| Crystal | Space group | Case | Functional | Result |
|---|---|---|---|---|
| NbS2H | R3m | - | PBEsol+DMFT | largest lasting moment of a d shell in the paramagnet 0.000 μB; largest instantaneous moment of a d shell 1.643 μB |
| tetragonal TaNbMn<sub>2</sub>Ni<sub>4</sub> | P4/nmm | 2 + 2 superlattice | PBEsol+DMFT | largest lasting moment of a d shell in the paramagnet 2.186 μB; largest instantaneous moment of a d shell 2.781 μB |
| rock-salt NbC | Fm-3m | - | PBEsol+DMFT | largest lasting moment of a d shell in the paramagnet 0.068 μB; largest instantaneous moment of a d shell 1.653 μB; mass enhancement of the quasiparticles 1.056 |
| orthorhombic VCrW<sub>6</sub> | Pmmm | 1 + 1 superlattice | PBEsol+DMFT | largest lasting moment of a d shell in the paramagnet 0.120 μB; largest instantaneous moment of a d shell 1.880 μB; mass enhancement of the quasiparticles 1.088 |